| Crystal | Space group | System | Functional | Remark | Result |
|---|---|---|---|---|---|
| BaAu2AgGa | I-4m2 | neutral Ga vacancy, 25-atom cell | HISS | - | DOS near E_F (about ±0.4 eV) 0.364 states/eV per atom |
| BaPd2Al | R-3m | V_Pd^×, 52 atoms per supercell | HSE06 | - | DOS near E_F (about ±0.4 eV) 0.411 states/eV per atom |
| ScZr4N | P-1 | neutral Zr vacancy (14-fold site), 36-atom cell | PBEsol | - | DOS near E_F (about ±0.4 eV) 1.027 states/eV per atom |
| La4Br5Cl | C2/m | - | PBEsol | - | DOS near E_F (about ±0.4 eV) 0.543 states/eV per atom |
| Mg2Pt5Sb | Pbam | neutral Mg-on-Sb antisite, 32-atom cell | HSE06 | - | DOS near E_F (about ±0.4 eV) 0.192 states/eV per atom |
| RhP3 | Im-3 | Ru substituting for Rh, 1 in 8 | HSE06 | - | DOS near E_F (about ±0.4 eV) 0.093 states/eV per atom |
| GeSi8C | Imm2 | - | GFN1-xTB (tight binding) | - | DOS near E_F (about ±0.4 eV) 0.071 states/eV per atom |
| Hf2InN | R-3m | S_N, 1/7 substitution | WC | - | DOS near E_F (about ±0.4 eV) 0.386 states/eV per atom |
| In5AsSb4 | C2/m | - | r2SCAN | - | DOS near E_F (about ±0.4 eV) 0.518 states/eV per atom |
| Y3Ag3Si2Ge | P31m | Sb_Si, 1/6 substitution | rSCAN | - | DOS near E_F (about ±0.4 eV) 0.199 states/eV per atom |
| Hf2IrSi2 | C2/m | Al substituting for Si, 1 in 12 | r²SCAN+SOC | - | DOS near E_F (about ±0.4 eV) 0.328 states/eV per atom |
| Ti3NbMn4 | Pmmm | W_Ti (14-fold site), 1/12 substitution | HSE06 | - | DOS near E_F (about ±0.4 eV) 0.755 states/eV per atom |
| hexagonal zirconium(II) oxide | - | In_Zr (6-fold site), 1/18 substitution | HISS | doubtful: the cell isn't fully relaxed | DOS near E_F (about ±0.4 eV) 0.162 states/eV per atom |
| Ca3MgIn12 | P4/mmm | - | HSEsol | doubtful | DOS near E_F (about ±0.4 eV) 0.420 states/eV per atom |
| YNb2Fe2 | I4/mmm | V_Fe^×, 25 atoms per supercell | r2SCAN | doubtful | DOS near E_F (about ±0.4 eV) 0.808 states/eV per atom; near-E_F spin polarization -6.22 %; net magnetic moment of the simulation cell (spin only) 1.512 Bohr magnetons; maximum spin magnetic moment on a single atom 3.138 Bohr magnetons |
| YAgAl | P31m | - | HSEsol | - | DOS near E_F (about ±0.4 eV) 0.468 states/eV per atom |